First-principles data

Hf4AgAu3Cu16 (P-43m) by GAM (remark: doubtful: it includes the strain energy of another functional's geometry) => E_mix (ref. HfAuCu4 and HfAgCu4, both F-43m) -0.459 meV per atom